DFT results

DFT (PBEsol) gives the (001) facet of Mn2Fe3 (C2/m, monoclinic) (4.4 Å film) a mean nearest-neighbor separation of 2.380 Å, a slab thickness d between the centres of the outermost atoms of 3.559 Å and a closest atom–atom distance of 2.374 Å.
DFT-LDA predicts that a nanosheet of TaSSe (P63mc, hexagonal) (2 layers) has a DOS near EF (about ±0.2 eV) of 0.809 states/eV per atom.
DFT-LDA predicts that PdNi (R-3m, rhombohedral) has a DOS near EF (about ±0.4 eV) of 1.538 states/eV per atom, a spin polarization near the Fermi level of -56.06 % and a highest spin moment of any atom of 0.746 Bohr magnetons.
PET-MAD-S 1.6+D3(BJ) (machine-learned potential) predicts that Sr2CaF6 (P-3m1, trigonal) has a modulus of rigidity (Hill average) of 35.35 GPa, an E_Hill of 92.13 GPa, a stiffness matrix element C11 of 123.1 GPa, a stiffness matrix element C12 of 53.64 GPa, a stiffness matrix element C13 of 56.49 GPa and a stiffness matrix element C33 of 122.3 GPa.
r2SCAN meta-GGA gives the (100) surface of Ta2O5 (Cmmm) (9.7 Å film) a surface energy of 0.88 J m⁻².
PBE0@PBE gives the (110) facet of silicon ditelluride (SiTe2) (I-42d, tetragonal) (15.5 Å film) a calculated minimum vertical band gap of 2.358 eV.
DFT (PBEsol) gives the (100) facet of NaInSeTe (C2/m, monoclinic) (12.0 Å film) a mean nearest-neighbor separation of 2.798 Å, a slab thickness d between the centres of the outermost atoms of 11.29 Å and a closest atom–atom distance of 2.595 Å.
DFT-LDA predicts that the (0001) facet of β-moly disilicide (P6222, hexagonal) (6.6 Å film) (remark: doubtful: it includes the strain energy of another functional's geometry) has a surface energy of 2.44 J m⁻².